Relaxed structures from a DFT study of W on Re's site at the I2 stacking fault on (0001) in Re (P63/mmc)

They can include metastable forms and reference structures, such as a clean host or a free molecule. Learned potentials proposed many of the starting structures, and made any amorphous part.

A guest at one site (Re143W), relaxed in r2SCAN:
144
Lattice="8.2762 -4.7783 0 0 9.5565 0 -1.3794 -0.7964 26.7764" pbc="T T T"
Re 6.894 -3.984 2.225
Re 2.756 -1.594 2.226
Re 5.515 -1.595 2.225
Re 1.376 0.795 2.228
Re 4.135 0.794 2.225
Re 6.894 0.795 2.225
Re -0.003 3.184 2.226
Re 2.755 3.184 2.225
Re 5.514 3.184 2.225
Re 1.376 5.573 2.225
Re 4.135 5.573 2.225
Re -0.003 7.962 2.225
Re 6.898 -2.388 4.45
Re 4.14 2.39 4.449
Re 1.381 7.168 4.45
Re 4.14 -2.388 4.451
Re 0.001 0.001 4.453
Re 2.761 0.001 4.453
Re 5.519 0.001 4.451
Re 1.381 2.39 4.453
Re 6.898 2.39 4.451
Re 0.002 4.779 4.451
Re 2.76 4.779 4.451
Re 5.519 4.779 4.451
Re 6.893 -3.984 6.691
Re 2.758 -1.595 6.691
Re 5.517 -1.595 6.685
Re 1.377 0.795 6.69
Re 4.137 0.794 6.69
Re 6.894 0.795 6.68
Re -0.002 3.186 6.691
Re 2.756 3.186 6.69
Re 5.513 3.183 6.685
Re 1.377 5.575 6.685
Re 4.136 5.573 6.68
Re -0.004 7.962 6.691
Re 4.149 -2.389 8.905
Re 6.909 -2.394 8.91
Re -0.004 -0.002 8.89
Re 2.767 -0.002 8.89
Re 5.526 -0.005 8.904
Re 1.382 2.397 8.89
Re 4.131 2.385 8.91
Re 6.89 2.389 8.905
Re 0.005 4.788 8.905
Re 2.758 4.788 8.904
Re 5.514 4.772 8.905
Re 1.381 7.18 8.91
Re 6.869 -3.977 11.155
Re 2.768 -1.619 11.155
Re 5.514 -1.592 11.158
W 1.379 0.796 11.177
Re 4.164 0.801 11.155
Re 6.897 0.796 11.159
Re -0.018 3.206 11.155
Re 2.776 3.206 11.155
Re 5.52 3.187 11.158
Re 1.379 5.571 11.158
Re 4.137 5.575 11.159
Re -0.01 7.938 11.155
Re 5.509 -3.178 13.382
Re 1.38 -0.818 13.407
Re 4.124 -0.788 13.37
Re 6.887 -0.793 13.382
Re -0.018 1.604 13.407
Re 2.777 1.604 13.407
Re 5.526 1.6 13.382
Re 1.38 3.965 13.37
Re 4.149 3.986 13.382
Re 6.913 3.991 13.37
Re 0.002 6.36 13.382
Re 2.757 6.36 13.382
Re 4.137 -2.389 15.627
Re 6.895 -2.391 15.626
Re -0.001 -0.001 15.632
Re 2.755 -0.001 15.631
Re 5.514 -0.003 15.627
Re 1.377 2.386 15.631
Re 4.135 2.387 15.626
Re 6.893 2.39 15.627
Re 0 4.777 15.627
Re 2.754 4.777 15.627
Re 5.516 4.775 15.627
Re 1.377 7.167 15.626
Re 5.519 -3.185 17.848
Re 6.9 -0.794 17.848
Re 5.52 1.593 17.848
Re 4.14 3.984 17.848
Re 0.001 6.373 17.848
Re 2.762 6.372 17.848
Re 1.382 -0.795 17.851
Re 4.142 -0.796 17.853
Re 0.002 1.594 17.851
Re 2.762 1.594 17.851
Re 1.382 3.985 17.853
Re 6.897 3.982 17.853
Re 4.136 -2.39 20.08
Re 6.894 -2.39 20.081
Re -0.001 0 20.081
Re 2.757 -0.001 20.08
Re 5.516 0 20.08
Re 1.378 2.388 20.08
Re 4.138 2.389 20.081
Re 6.896 2.388 20.08
Re -0.002 4.777 20.08
Re 2.757 4.777 20.08
Re 5.516 4.778 20.08
Re 1.378 7.165 20.081
Re 5.52 -3.184 22.31
Re 1.382 -0.795 22.311
Re 4.141 -0.795 22.31
Re 6.9 -0.795 22.31
Re 0.003 1.595 22.311
Re 2.762 1.595 22.31
Re 5.52 1.594 22.31
Re 1.382 3.984 22.31
Re 4.141 3.984 22.31
Re 6.9 3.983 22.31
Re 0.003 6.372 22.31
Re 2.762 6.373 22.31
Re 4.135 -2.391 24.541
Re 6.894 -2.391 24.54
Re -0.003 -0.001 24.542
Re 2.756 -0.002 24.541
Re 5.515 -0.002 24.541
Re 1.376 2.387 24.541
Re 4.135 2.388 24.541
Re 6.894 2.388 24.542
Re -0.003 4.776 24.541
Re 2.756 4.777 24.541
Re 5.515 4.777 24.542
Re 1.376 7.166 24.54
Re 2.761 -3.184 26.769
Re 5.52 -3.184 26.77
Re -1.376 -0.795 26.767
Re 1.382 -0.795 26.767
Re 4.141 -0.794 26.769
Re 0.003 1.594 26.767
Re 2.762 1.594 26.769
Re 5.521 1.594 26.769
Re -1.376 3.983 26.769
Re 1.383 3.983 26.769
Re 4.141 3.984 26.769
Re 0.003 6.373 26.77

A guest at one site (Re143W), relaxed in r2SCAN:
144
Lattice="8.2762 -4.7783 0 0 9.5565 0 -1.3794 -0.7964 26.7764" pbc="T T T"
Re 6.893 -3.983 2.222
Re 2.756 -1.594 2.217
Re 5.514 -1.594 2.222
Re 1.377 0.795 2.221
Re 4.136 0.795 2.222
Re 6.894 0.794 2.222
Re -0.003 3.184 2.217
Re 2.756 3.184 2.222
Re 5.514 3.184 2.217
Re 1.376 5.572 2.222
Re 4.134 5.573 2.222
Re -0.003 7.961 2.222
Re 0.002 0.001 4.45
Re 4.139 -2.387 4.453
Re 6.898 -2.387 4.456
Re 2.762 0.001 4.456
Re 5.519 0.001 4.452
Re 1.382 2.391 4.456
Re 4.141 2.391 4.453
Re 6.898 2.389 4.456
Re 0.002 4.778 4.453
Re 2.761 4.779 4.452
Re 5.518 4.78 4.456
Re 1.382 7.167 4.456
Re 6.888 -3.979 6.655
Re 2.75 -1.59 6.693
Re 5.509 -1.594 6.685
Re 1.384 0.799 6.655
Re 4.14 0.8 6.685
Re 6.897 0.79 6.684
Re -0.002 3.176 6.693
Re 2.763 3.185 6.685
Re 5.522 3.188 6.693
Re 1.375 5.568 6.685
Re 4.132 5.578 6.684
Re -0.002 7.955 6.655
Re 4.143 -2.389 8.91
Re 6.896 -2.375 8.91
W 0.004 0.002 8.929
Re 2.775 -0.001 8.911
Re 5.521 0.002 8.909
Re 1.386 2.404 8.911
Re 4.139 2.39 8.91
Re 6.891 2.381 8.91
Re 0.003 4.782 8.91
Re 2.762 4.78 8.909
Re 5.508 4.777 8.91
Re 1.391 7.159 8.91
Re 5.53 3.193 11.15
Re 6.882 -3.973 11.19
Re 2.747 -1.586 11.15
Re 5.511 -1.592 11.159
Re 1.395 0.805 11.19
Re 4.143 0.801 11.159
Re 6.898 0.789 11.159
Re 0 3.172 11.15
Re 2.766 3.187 11.159
Re 1.377 5.568 11.159
Re 4.133 5.579 11.159
Re 0 7.946 11.19
Re 5.516 -3.184 13.381
Re 1.381 -0.797 13.391
Re 4.137 -0.797 13.377
Re 6.899 -0.797 13.377
Re 0 1.594 13.391
Re 2.761 1.594 13.38
Re 5.518 1.594 13.377
Re 1.379 3.982 13.377
Re 4.14 3.981 13.377
Re 6.896 3.981 13.39
Re 0 6.37 13.381
Re 2.76 6.373 13.377
Re 4.135 -2.39 15.632
Re 6.893 -2.389 15.631
Re -0.003 -0.002 15.634
Re 2.758 -0.001 15.631
Re 5.515 -0.001 15.63
Re 1.378 2.389 15.631
Re 4.136 2.388 15.632
Re 6.894 2.386 15.631
Re -0.002 4.777 15.632
Re 2.756 4.777 15.63
Re 5.514 4.777 15.631
Re 1.377 7.165 15.631
Re 5.52 -3.185 17.847
Re 1.382 -0.795 17.848
Re 4.141 -0.795 17.846
Re 6.899 -0.794 17.847
Re 0.002 1.594 17.848
Re 2.76 1.594 17.847
Re 5.519 1.594 17.847
Re 1.382 3.984 17.846
Re 4.14 3.983 17.847
Re 6.899 3.983 17.849
Re 0.002 6.373 17.847
Re 2.762 6.372 17.847
Re 4.136 -2.39 20.081
Re 6.895 -2.39 20.081
Re -0.002 -0.001 20.081
Re 2.757 -0.001 20.082
Re 5.515 -0.001 20.082
Re 1.377 2.388 20.082
Re 4.136 2.388 20.08
Re 6.895 2.388 20.082
Re -0.002 4.777 20.081
Re 2.757 4.777 20.082
Re 5.515 4.777 20.082
Re 1.377 7.166 20.081
Re 5.52 -3.184 22.309
Re 1.382 -0.795 22.31
Re 4.141 -0.795 22.309
Re 6.9 -0.795 22.308
Re 0.003 1.594 22.31
Re 2.761 1.594 22.307
Re 5.52 1.594 22.309
Re 1.382 3.984 22.309
Re 4.141 3.983 22.309
Re 6.899 3.983 22.309
Re 0.002 6.373 22.309
Re 2.761 6.373 22.308
Re 4.135 -2.391 24.54
Re 6.894 -2.391 24.54
Re -0.004 -0.002 24.537
Re 2.756 -0.002 24.539
Re 5.514 -0.002 24.539
Re 1.376 2.387 24.539
Re 4.134 2.387 24.541
Re 6.894 2.387 24.536
Re -0.003 4.777 24.54
Re 2.755 4.776 24.539
Re 5.514 4.776 24.536
Re 1.377 7.165 24.54
Re 2.762 -3.184 26.769
Re 5.521 -3.184 26.769
Re -1.376 -0.795 26.774
Re 1.382 -0.795 26.769
Re 4.141 -0.795 26.768
Re 0.003 1.595 26.769
Re 2.761 1.594 26.77
Re 5.52 1.595 26.769
Re -1.377 3.984 26.769
Re 1.382 3.983 26.768
Re 4.141 3.983 26.769
Re 0.003 6.373 26.769

A guest at one site (Re143W), relaxed in r2SCAN:
144
Lattice="8.2762 -4.7783 0 0 9.5565 0 -1.3794 -0.7964 26.7764" pbc="T T T"
Re 6.892 -3.984 2.224
Re 2.757 -1.595 2.224
Re 5.516 -1.596 2.225
Re 1.377 0.795 2.219
Re 4.137 0.794 2.224
Re 6.894 0.794 2.222
Re -0.003 3.186 2.224
Re 2.756 3.186 2.224
Re 5.513 3.183 2.226
Re 1.376 5.575 2.225
Re 4.135 5.573 2.222
Re -0.005 7.961 2.224
Re -0.006 -0.003 4.425
Re 2.768 -0.003 4.425
Re 1.381 2.399 4.425
Re 4.146 -2.39 4.451
Re 6.906 -2.393 4.462
Re 5.524 -0.004 4.451
Re 4.132 2.386 4.461
Re 6.892 2.388 4.451
Re 0.003 4.786 4.451
Re 2.759 4.786 4.451
Re 5.514 4.774 4.451
Re 1.381 7.177 4.462
Re 6.879 -3.981 6.69
Re 2.763 -1.609 6.691
Re 5.514 -1.593 6.691
W 1.376 0.794 6.675
Re 4.151 0.797 6.69
Re 6.894 0.795 6.691
Re -0.012 3.197 6.691
Re 2.765 3.196 6.69
Re 5.516 3.185 6.691
Re 1.377 5.572 6.691
Re 4.136 5.573 6.691
Re -0.008 7.948 6.69
Re 4.145 -2.388 8.912
Re 6.906 -2.392 8.905
Re 0 0 8.937
Re 2.764 0 8.938
Re 5.522 -0.002 8.912
Re 1.382 2.394 8.938
Re 4.134 2.387 8.906
Re 6.895 2.39 8.912
Re 0.004 4.783 8.912
Re 2.76 4.783 8.912
Re 5.518 4.776 8.912
Re 1.382 7.177 8.905
Re 6.896 -3.983 11.161
Re 2.759 -1.594 11.161
Re 5.519 -1.594 11.161
Re 1.379 0.796 11.168
Re 4.139 0.796 11.161
Re 6.897 0.796 11.161
Re 0 3.186 11.161
Re 2.759 3.187 11.161
Re 5.516 3.184 11.16
Re 1.379 5.577 11.161
Re 4.138 5.574 11.161
Re -0.001 7.963 11.161
Re 5.517 -3.185 13.382
Re 1.38 -0.797 13.382
Re 4.139 -0.797 13.381
Re 6.896 -0.795 13.382
Re -0.001 1.594 13.382
Re 2.76 1.594 13.383
Re 5.519 1.593 13.382
Re 1.379 3.983 13.381
Re 4.139 3.983 13.382
Re 6.897 3.982 13.381
Re 0 6.37 13.382
Re 2.759 6.37 13.382
Re 4.135 -2.391 15.629
Re 6.894 -2.39 15.63
Re -0.003 -0.002 15.629
Re 2.756 -0.001 15.629
Re 5.515 -0.001 15.629
Re 1.377 2.388 15.629
Re 4.136 2.388 15.63
Re 6.895 2.388 15.629
Re -0.003 4.776 15.629
Re 2.756 4.776 15.629
Re 5.515 4.777 15.629
Re 1.377 7.165 15.63
Re 5.52 -3.184 17.846
Re 1.382 -0.795 17.847
Re 4.14 -0.795 17.847
Re 6.899 -0.795 17.846
Re 0.002 1.594 17.847
Re 2.761 1.594 17.846
Re 5.52 1.594 17.846
Re 1.381 3.983 17.847
Re 4.14 3.983 17.846
Re 6.899 3.983 17.847
Re 0.002 6.372 17.846
Re 2.761 6.372 17.846
Re 4.137 -2.39 20.081
Re 6.895 -2.39 20.08
Re -0.002 -0.001 20.081
Re 2.757 -0.001 20.081
Re 5.516 -0.001 20.08
Re 1.378 2.388 20.081
Re 4.136 2.388 20.081
Re 6.895 2.388 20.081
Re -0.002 4.778 20.081
Re 2.757 4.778 20.08
Re 5.516 4.777 20.081
Re 1.378 7.167 20.08
Re 5.52 -3.184 22.308
Re 1.382 -0.795 22.304
Re 4.141 -0.794 22.306
Re 6.9 -0.795 22.307
Re 0.003 1.594 22.304
Re 2.762 1.594 22.307
Re 5.521 1.594 22.306
Re 1.383 3.984 22.306
Re 4.141 3.984 22.306
Re 6.9 3.984 22.304
Re 0.003 6.372 22.308
Re 2.761 6.373 22.307
Re 4.135 -2.391 24.54
Re 6.893 -2.391 24.541
Re -0.003 -0.002 24.54
Re 2.756 -0.001 24.54
Re 5.514 -0.002 24.54
Re 1.377 2.387 24.54
Re 4.136 2.388 24.54
Re 6.894 2.387 24.54
Re -0.003 4.776 24.54
Re 2.756 4.777 24.54
Re 5.515 4.777 24.54
Re 1.376 7.165 24.541
Re 2.763 -3.184 26.765
Re 5.52 -3.184 26.762
Re -1.377 -0.795 26.767
Re 1.383 -0.795 26.767
Re 4.142 -0.796 26.765
Re 0.003 1.595 26.767
Re 2.762 1.594 26.762
Re 5.519 1.594 26.765
Re -1.376 3.985 26.765
Re 1.382 3.985 26.765
Re 4.14 3.983 26.765
Re 0.003 6.373 26.762

A guest at one site (Re143W), relaxed in r2SCAN:
144
Lattice="8.2762 -4.7783 0 0 9.5565 0 -1.3794 -0.7964 26.7764" pbc="T T T"
Re 6.908 -2.392 -0.001
Re 4.134 2.387 -0.001
Re 1.382 7.178 -0.001
Re 6.878 -3.983 2.227
Re 2.762 -1.608 2.228
Re 5.514 -1.594 2.227
W 1.375 0.794 2.222
Re 4.149 0.796 2.228
Re 6.894 0.794 2.228
Re -0.011 3.196 2.228
Re 2.764 3.195 2.228
Re 5.515 3.184 2.227
Re 1.377 5.572 2.227
Re 4.135 5.573 2.228
Re -0.01 7.948 2.227
Re 4.145 -2.389 4.459
Re 6.906 -2.393 4.45
Re -0.005 -0.003 4.487
Re 2.766 -0.002 4.487
Re 5.523 -0.004 4.459
Re 1.382 2.397 4.487
Re 4.133 2.386 4.451
Re 6.892 2.389 4.459
Re 0.004 4.784 4.459
Re 2.758 4.785 4.459
Re 5.515 4.774 4.459
Re 1.381 7.177 4.45
Re 6.893 -3.984 6.692
Re 2.758 -1.595 6.692
Re 5.517 -1.595 6.694
Re 1.377 0.795 6.698
Re 4.137 0.794 6.692
Re 6.895 0.795 6.695
Re -0.002 3.186 6.692
Re 2.756 3.186 6.692
Re 5.513 3.183 6.694
Re 1.377 5.576 6.694
Re 4.136 5.574 6.695
Re -0.004 7.962 6.692
Re 4.142 -2.388 8.912
Re 6.9 -2.388 8.915
Re 0.002 0.001 8.912
Re 2.762 0.001 8.913
Re 5.52 0.001 8.912
Re 1.382 2.392 8.913
Re 4.14 2.39 8.916
Re 6.899 2.39 8.913
Re 0.003 4.781 8.912
Re 2.761 4.781 8.912
Re 5.52 4.779 8.913
Re 1.382 7.17 8.915
Re 6.896 -3.982 11.16
Re 2.758 -1.593 11.16
Re 5.517 -1.593 11.159
Re 1.379 0.796 11.158
Re 4.138 0.796 11.16
Re 6.897 0.796 11.161
Re -0.001 3.185 11.16
Re 2.759 3.185 11.16
Re 5.517 3.185 11.159
Re 1.379 5.574 11.159
Re 4.138 5.575 11.161
Re 0 7.964 11.16
Re 5.518 -3.185 13.378
Re 1.38 -0.796 13.38
Re 4.139 -0.796 13.378
Re 6.897 -0.796 13.379
Re 0 1.593 13.38
Re 2.759 1.593 13.379
Re 5.518 1.593 13.379
Re 1.38 3.982 13.378
Re 4.138 3.982 13.379
Re 6.897 3.982 13.379
Re 0 6.371 13.378
Re 2.759 6.371 13.379
Re 4.136 -2.39 15.628
Re 6.894 -2.391 15.627
Re -0.003 -0.001 15.628
Re 2.756 -0.002 15.628
Re 5.515 -0.001 15.627
Re 1.377 2.388 15.628
Re 4.136 2.388 15.628
Re 6.894 2.388 15.627
Re -0.002 4.777 15.628
Re 2.756 4.777 15.627
Re 5.515 4.777 15.627
Re 1.377 7.166 15.627
Re 5.52 -3.184 17.845
Re 1.382 -0.795 17.841
Re 4.141 -0.795 17.843
Re 6.899 -0.795 17.843
Re 0.003 1.594 17.841
Re 2.761 1.594 17.844
Re 5.52 1.594 17.843
Re 1.382 3.983 17.843
Re 4.14 3.984 17.843
Re 6.899 3.983 17.841
Re 0.002 6.372 17.845
Re 2.761 6.373 17.843
Re 4.136 -2.39 20.078
Re 6.895 -2.39 20.079
Re -0.002 -0.001 20.08
Re 2.757 -0.001 20.079
Re 5.516 -0.001 20.078
Re 1.378 2.388 20.079
Re 4.137 2.389 20.078
Re 6.896 2.388 20.079
Re -0.002 4.777 20.078
Re 2.757 4.777 20.078
Re 5.516 4.778 20.079
Re 1.377 7.166 20.079
Re 5.521 -3.184 22.3
Re 1.383 -0.795 22.305
Re 4.142 -0.796 22.303
Re 6.9 -0.794 22.304
Re 0.003 1.595 22.305
Re 2.762 1.595 22.3
Re 5.519 1.594 22.303
Re 1.382 3.985 22.303
Re 4.14 3.983 22.303
Re 6.899 3.983 22.304
Re 0.003 6.373 22.3
Re 2.763 6.373 22.304
Re 4.137 -2.392 24.54
Re 6.893 -2.389 24.539
Re -0.003 -0.002 24.535
Re 2.758 -0.002 24.539
Re 5.515 -0.002 24.537
Re 1.377 2.389 24.539
Re 4.133 2.386 24.54
Re 6.892 2.386 24.539
Re -0.003 4.779 24.54
Re 2.756 4.777 24.537
Re 5.513 4.776 24.539
Re 1.377 7.165 24.539
Re 1.389 -0.798 26.738
Re 0.004 1.602 26.738
Re 6.892 3.979 26.738
Re 2.767 -3.185 26.766
Re 4.146 -0.799 26.766
Re 5.514 1.593 26.765
Re -1.375 3.989 26.766
Re 1.381 3.99 26.766
Re 4.136 3.979 26.765

A guest at one site (Re143W), relaxed in r2SCAN:
144
Lattice="8.2762 -4.7783 0 0 9.5565 0 -1.3794 -0.7964 26.7764" pbc="T T T"
Re 2.748 -1.59 2.221
Re 5.509 -1.593 2.231
Re 4.14 0.799 2.231
Re 6.896 0.788 2.231
Re -0.003 3.175 2.221
Re 2.762 3.186 2.231
Re 5.522 3.188 2.222
Re 1.375 5.567 2.231
Re 4.131 5.578 2.231
Re 6.887 -3.98 2.259
Re 1.384 0.799 2.259
Re -0.004 7.954 2.259
Re 4.138 -2.387 4.457
Re 6.898 -2.387 4.458
Re 0.001 0.001 4.462
Re 2.762 0.002 4.457
Re 5.519 0 4.46
Re 1.382 2.392 4.457
Re 4.141 2.391 4.457
Re 6.898 2.388 4.458
Re 0.002 4.777 4.457
Re 2.76 4.779 4.46
Re 5.517 4.78 4.458
Re 1.382 7.167 4.458
Re 6.894 -3.983 6.693
Re 2.756 -1.594 6.699
Re 5.514 -1.594 6.694
Re 1.377 0.795 6.693
Re 4.136 0.796 6.695
Re 6.895 0.794 6.695
Re -0.002 3.184 6.699
Re 2.757 3.184 6.695
Re 5.515 3.184 6.699
Re 1.377 5.572 6.694
Re 4.135 5.574 6.695
Re -0.002 7.962 6.693
Re 4.141 -2.388 8.91
Re 6.9 -2.387 8.909
Re 0.002 0.001 8.909
Re 2.761 0.001 8.91
Re 5.52 0.001 8.91
Re 1.381 2.391 8.91
Re 4.14 2.39 8.911
Re 6.899 2.391 8.909
Re 0.002 4.78 8.91
Re 2.761 4.78 8.91
Re 5.52 4.779 8.909
Re 1.382 7.169 8.909
Re 6.897 -3.982 11.161
Re 2.759 -1.593 11.158
Re 5.518 -1.593 11.16
Re 1.379 0.796 11.161
Re 4.138 0.795 11.16
Re 6.896 0.797 11.16
Re 0 3.186 11.158
Re 2.758 3.186 11.16
Re 5.517 3.185 11.158
Re 1.379 5.575 11.16
Re 4.138 5.574 11.16
Re 0 7.964 11.161
Re 5.518 -3.186 13.378
Re 1.379 -0.796 13.378
Re 4.138 -0.797 13.378
Re 6.897 -0.796 13.377
Re 0 1.593 13.378
Re 2.759 1.593 13.378
Re 5.518 1.593 13.378
Re 1.379 3.982 13.378
Re 4.138 3.982 13.378
Re 6.897 3.982 13.378
Re 0 6.372 13.378
Re 2.759 6.371 13.377
Re 4.136 -2.391 15.626
Re 6.894 -2.391 15.626
Re -0.003 -0.002 15.623
Re 2.756 -0.002 15.625
Re 5.515 -0.001 15.626
Re 1.376 2.388 15.625
Re 4.135 2.387 15.626
Re 6.894 2.388 15.623
Re -0.003 4.777 15.626
Re 2.756 4.777 15.626
Re 5.515 4.776 15.623
Re 1.377 7.166 15.626
Re 5.52 -3.184 17.843
Re 1.382 -0.796 17.844
Re 4.14 -0.795 17.842
Re 6.899 -0.794 17.843
Re 0.002 1.594 17.844
Re 2.76 1.594 17.843
Re 5.519 1.594 17.844
Re 1.382 3.983 17.842
Re 4.14 3.983 17.844
Re 6.899 3.983 17.846
Re 0.003 6.373 17.843
Re 2.762 6.372 17.843
Re 4.135 -2.39 20.076
Re 6.895 -2.391 20.072
Re -0.001 -0.001 20.076
Re 2.758 0 20.076
Re 5.516 -0.002 20.075
Re 1.378 2.388 20.076
Re 4.136 2.388 20.072
Re 6.895 2.387 20.076
Re -0.002 4.776 20.076
Re 2.756 4.778 20.075
Re 5.515 4.777 20.076
Re 1.377 7.167 20.072
Re 5.519 -3.183 22.306
Re 1.384 -0.794 22.306
Re 4.141 -0.795 22.304
Re 6.9 -0.797 22.305
Re 0.004 1.596 22.306
Re 2.763 1.595 22.305
Re 5.52 1.593 22.306
Re 1.382 3.983 22.304
Re 4.139 3.984 22.306
Re 6.9 3.983 22.301
Re 0.003 6.371 22.306
Re 2.76 6.374 22.305
Re 4.129 -2.39 24.538
Re 6.894 -2.4 24.547
Re 0.004 0.002 24.509
Re 2.761 0.003 24.537
Re 5.517 -0.008 24.538
Re 1.383 2.389 24.537
Re 4.142 2.392 24.546
Re 6.893 2.38 24.509
Re -0.005 4.771 24.538
Re 2.751 4.782 24.538
Re 5.508 4.779 24.509
Re 1.369 7.17 24.547
Re 2.763 -3.185 26.77
Re 5.514 -3.171 26.769
W -1.374 -0.793 26.773
Re 1.398 -0.796 26.77
Re 4.142 -0.795 26.769
Re 0.01 1.608 26.77
Re 2.762 1.594 26.77
Re 5.513 1.583 26.77
Re -1.377 3.985 26.77
Re 1.383 3.984 26.769
Re 4.128 3.983 26.77
Re 0.011 6.361 26.769
